{"compound": "Si dangling bond with back-bonds to two Si and one Ge near the interface between the HfO2/SiO2 bilayer and Si0.75Ge0.25(001) pseudomorphic to Si", "system": "0.4 Å into the Si0.75Ge0.25 from interface 1, the upper (001) face of Si0.75Ge0.25 against SiO2, total charge 0, reaction: Si• + HCl → Si-Cl + H", "method": "RPBE", "remark": "one path at one site in one model; the released atom ends up bonded, not free; an end point may not be fully relaxed; not checked against measurements", "energy of the reaction-path starting point relative to the neutral dangling bond and HCl at infinite separation [eV]": 0.03, "relative energy of the transition state (zero: separated neutral dangling bond and HCl gas molecule) [eV]": 1.13}